Calculated properties

Sc5Si2Te2 (Cmce), (110) surface, 12.9 Å film | GGA-PBEsol | WF 3.86 eV